Calculated properties

amorphous In-Zn oxide (In:Zn = 1:3), Zn atom (bonded to 4 O; 2.83 Å from the defect) at interstitial H (charge -1; as a hydroxyl; nearest metals In at 2.4 Å, In at 2.5 Å, Zn at 2.6 Å, Zn at 2.8 Å and In at 3.0 Å) by LAK on r²SCAN geometries (remark: such values missed their lab check; a learned potential made the glass; it may ionize in a larger cell; metals trap two of the electrons, and in HSE06 such forms are almost never as stable as charge +1) → ⁶⁷Zn C_Q 29.0 MHz
As1 Ga1, vacancy-B pair (V_As–B_Ga), net spin 0 μB at charge +3 and 1 μB at charge +2 by DD-r²SCAN + one-dimensional multiphonon theory with HSE06 coupling (remark: one charge is never the lowest (negative U); such values missed their lab check badly, and real capture can be far faster) → hole-capture cross section of the +2 charge state at 300 K, direct multiphonon process 2.9e-18 cm²
4H-SiC, Ti-P pair (Ti_Si–P_C), in its lowest form at each charge by DD-r²SCAN (remark: not checked against measurements) → ε(+/0) − E_v 2.51 eV, pressure coefficient of ε(+1/0) − E_V 10 meV/GPa, pressure derivative of the (+1/0) level depth below the conduction-band minimum -7 meV/GPa
slab of orthorhombic Hf₀.₅Zr₀.₅O₂ between the (001) faces of two tungsten electrodes, O atom (bonded to 1 Hf at 1.98 Å and 1 Zr at 1.99 Å with an angle of 153°; 2.8 Å from the defect's centre; 4.2 Å into the orthorhombic Hf0.5Zr0.5O2 from the electrode's outer plane that the polarization points away from) at N on O's site (1.8 Å into the orthorhombic Hf0.5Zr0.5O2 from the electrode's outer plane that the polarization points away from) in a stack by r²SCAN ΔSCF (remark: atoms' shifts narrowly missed their lab check; one small model of the interface; the shift's zero is unsure by a few tenths of an eV) → ΔBE O 1s vs. the mean reference line at 3 to 5.5 Å from the metal in pristine o-Hf₀.₅Zr₀.₅O₂ -0.95 eV
Hf₂Si₂O₅N₂ in the amorphous state, reaction Hf-O + HBr → Hf-Br + H-O of one molecule with one Hf-O bond, at one 2.02 Å bond picked for a low transition state, with the attacked Hf bonded to 3 O and 2 N, and the leaving O to 1 Si and 1 Hf at an angle of 104° to the bond by PBE0-D3(BJ) on r²SCAN+rVV10 geometries (remark: a learned potential made the glass) → theoretical electronic gap of the cell at k = 0 before the gas molecule enters 4.96 eV, theoretical reactant-state energy gap of the cell at the Gamma point (molecule alongside) 4.98 eV
alpha-quartz SiO₂, F-Sn pair (Fᵢ–Sn_Si), in its lowest form at each charge by DD-r²SCAN (remark: not checked against measurements) → ε(0/-) − E_v 3.33 eV, pressure coefficient of ε(0/-1) − E_V 32 meV/GPa, pressure derivative of the (0/-1) level depth below the conduction-band minimum 97 meV/GPa
C (Fd-3m), Mg on C's site next to interstitial H, charge +1, spin 1, about C3v symmetry, nucleus: C with 4 C at 1.52 to 1.55 Å, 2.28 Å from the atom with the most spin, mean of 6 alike by PBEsol on HSE06 geometries → A_iso(¹³C) 11.3 MHz, dipolar part of the ¹³C hyperfine interaction, (A∥ − A_iso)/2 2.63 MHz, integrated spin magnetization in the atom's Voronoi volume 0.039 electrons
Ar-doped Σ9 (221)[11̄0] symmetric tilt grain boundary in bcc Mo, substituting for Mo 2.0 Å from the boundary plane, one solute atom per 0.89 nm² by r2SCAN meta-GGA (remark: this method missed its lab check) → segregation energy relative to a substitutional site in bulk Mo (negative = favorable segregation) -1.56 eV
ScF₃(100) at its fivefold site, reaction Sc(OH)3* → Sc vacancy + Sc(OH)3(g) at a top Sc atom (originally bonded to 5 F), 1.62 nm² cell by RPBE//r²SCAN+rVV10 (remark: not checked against measurements; includes a rearrangement of the surface; the vacancy's form may be peculiar to r2SCAN+rVV10) → desorption energy (E_des) of the etch product 4.63 eV
Si, interstitial Ca atom, charge 0, spin 1, about C3v symmetry, nucleus: Si with 4 Si at 2.31 to 2.49 Å and 1 Ca at 2.56 Å, 2.56 Å from the atom with the most spin, mean of 3 alike by DD-PBE0 on HSE06 geometries (remark: probably depends on the cell's size) → integrated spin magnetization in the atom's Voronoi volume 0.030 electrons
reaction SiH₂I₂* → SiH₂I* + I* on Ni/Si-terminated NiSi(111) precovered with 5.2 I per nm², 1.16 nm² cell by harmonic transition-state theory on RPBE//rev-vdW-DF2 (remark: the layer rearranges into a higher form than its reference, and a lower one may exist; an adsorbed state may be short-lived; the surface itself rearranges) → log₁₀(k_−1/s⁻¹), reverse step, per site with θ = 1 for each reacting adsorbate, T = 300 °C 4.8
Mg1 O1, interstitial Na atom, charge +1, no free-carrier scattering by HSE06 (partly with r²SCAN force constants) + T-matrix and Boltzmann transport (remark: the same calculation in r2SCAN missed its lab check on dopants that give free carriers; the defect's scattering is probably a little low; may not be converged in the phonon mesh) → phonon thermal conductivity at 300 K and a defect density of 1 × 10¹⁷ cm⁻³ 54.8 W/m-K, phonon heat conductivity for 1 × 10¹⁸ defects per cubic centimetre at 300 K 54.1 W/m-K, lattice heat conductivity for 1 × 10¹⁹ defects per cubic centimeter at 300 K 49.9 W/m-K, κ_L at 300 K with 1 × 10²⁰ defects/cm³ 34.9 W/m-K, lattice thermal conductivity κ_L (300 K, 1e21 defects/cm³) 15.6 W/m-K
a-Ga-Zn-O (cation ratio Ga:Zn = 1:2), O atom (bonded to 4 Zn; 3.18 Å from the defect) at interstitial H (charge +1; as a hydroxyl; nearest metals Zn at 2.3 Å, Zn at 2.4 Å, Ga at 2.5 Å, Zn at 2.5 Å and Zn at 2.5 Å) by r2SCAN meta-GGA (remark: not checked against measurements; a learned potential made the glass; without the cell's charged background, about 0.2 eV higher per unit of positive charge; with the core hole its sign may differ) → initial-state O 1s core-level binding energy shift relative to the O average in the defect-free film 0.22 eV, initial-state ΔBE(O 1s) vs. the same atom without the defect 0.21 eV
amorphous In-Ga-Zn oxide (In:Ga:Zn = 2:3:1), Zn atom (bonded to 4 O; 2.52 Å from the defect) at interstitial H (charge +1; as a hydroxyl; nearest metals Ga at 2.3 Å, Zn at 2.5 Å, In at 2.6 Å, Ga at 3.0 Å and In at 3.2 Å) by LAK on r²SCAN geometries (remark: such values missed their lab check; a learned potential made the glass) → ⁶⁷Zn C_Q 17.1 MHz
Ru(101̄0) slab, initially bare, with H surface coverage of 6.5 atoms per square nanometre, 0.92 nm² cell by r²SCAN+rVV10 (remark: its electronic state is in doubt; r2SCAN+rVV10's magnetism here may be an artefact; this method missed its lab check on level shifts) → electronic work function 5.42 eV, work function change relative to the unmodified surface 0.56 eV
Si₂H₆ on Si₀.₅Ge₀.₅(100) with mixed Si–Ge dimers, OH on the Si end and H on the Ge end, on alternate sides of the row, coverage 0.82 per nm², intact by ωB97M-V//r²SCAN+rVV10 (remark: not checked against measurements; one random arrangement of the alloy; at best metastable, as a reacted form is lower in r2SCAN+rVV10) → E_ads (negative for stable adsorption) -0.57 eV